DFT results

Formula	Case	Functional	Remark	Core-level Ru 3d5/2 binding-energy shift (relative to Ru bonded to 10 C in gaseous Ru(EtCp)(dmpd)) [eV]	Initial-state part of the Ru 3d5/2 shift (relative to Ru bonded to 10 C in gaseous Ru(EtCp)(dmpd)) [eV]	Final-state (screening) part of the Ru 3d5/2 shift (relative to Ru bonded to 10 C in gaseous Ru(EtCp)(dmpd)) [eV]
OH-terminated α-cristobalite SiO2(101) bearing 4.9 single Si–OH groups per square nanometer	Ru atom (in C7H9O3Ru; bonded to 3 C, and to 2 O of the surface) of the adsorbed product of the step O-Ru(EtCp)* + O3 → O-Ru(EtCpO3)* (earlier: Ru(EtCp)(dmpd) binds at O-H and loses dmpd as Hdmpd; dmpd = 2,4-dimethylpentadienyl), coverage 0.61 per nm²	r²SCAN ΔSCF on r²SCAN+rVV10 geometries	not checked against measurements; the product may have lower forms; about the mean of a spin-split line; less sure for a transition metal in a compound	1.20	1.28	-0.08